We ran v2-sregTM on MnCoGe (Pnma) and found that its total magnetic moment per atom is 1.3 μB per atom. In experiments on it, the saturation moment per atom is 1.29 μB (TiNiSi type).

We ran HSE06 on Nb2S3 (P21/m) and found that its cell volume per atom is 18 Å^3/atom.

We ran PBEsol on chalcopyrite copper aluminum telluride and found that its hole conductivity effective mass (directional harmonic mean) is 0.245 mₑ.

We ran HSE06 on CsRbH2Te2 (Pm, #6) ((1,1) superlattice) and found that its average nearest-neighbor distance around Cs (CN = 3) is 3.366 angstrom and its average nearest-neighbor distance around Rb (CN = 3) is 3.447 angstrom.

When NbRuO4 (Cmmm, #65) ((1,1) superlattice) is calculated with SCAN+rVV10, the calculated band gap is 0.0 eV.

We ran N12-SX on Sr2MnZnO2Se2 (P3m1, #156) and found that its calculated band gap is 2.0 eV.

We ran MACE-MPA-0 (machine-learned potential) on In3Ga3P4As2 (C222, #21) ((2,2) superlattice) and found that its E_f is -0.3 eV per atom.

We ran PET-MAD-S 1.6 (machine-learned potential) on La2AuZnSi2 (P-6m2, #187) and found that its E_f is -0.8 eV per atom.

We ran MS-B86bl on Zr6CN (P312, #149) and found that its electronic density of states near the Fermi level (within about 0.4 eV) is 0.817 states/eV per atom.

We ran PET-OMAD-S (machine-learned potential) on Ir4In3Pb3 (P2/c) (2 + 2 superlattice) and found that its G_VRH is 34.83 GPa, its aggregate Young's modulus Y (VRH) is 95.51 GPa, its Hill-averaged Poisson ratio is 0.371, its polycrystalline longitudinal elastic wave velocity vl is 3.475 km/s, its polycrystalline transverse sound velocity is 1.573 km/s and its Debye temperature from elastic constants is 193.0 K.

When PdCuSe4 (P2/m) is calculated with PBEsol, the E_f is -0.2 eV per atom.

When Mg2Pd3Au3 (Pmm2, #25) ((1,1) superlattice) is calculated with MGGAC, the electronic density of states near the Fermi level (within about 0.4 eV) is 0.318 states/eV per atom.

When rhombohedral tungsten disulphide is calculated with SCAN (remark: doubtful: it includes the strain energy of another functional's geometry), the E_f is -0.9 eV per atom. As measured, WS2 (hexagonal, P63/mmc) has a formation enthalpy of -259.4 kJ/mol, or -0.8962 eV/atom (298 K).

When Ba3Sr3Sn2O2 (R-3m, #166) ((2,2) superlattice) is calculated with MACE-MPA-0 (machine-learned potential), the E_f is -1.5 eV per atom.

We ran PET-OMat-S (machine-learned potential) on VRu2Zn (Fm-3m, #225) and found that its cell volume per atom is 14 Å^3/atom.

We ran AFQMC on AgGaSe2 (P-4m2) and found that its cohesive energy is 3.256 eV per atom. Experiment gives AgGaSe2 (I-42d) a cohesive energy of 3.651 eV per atom (mass spectrometry).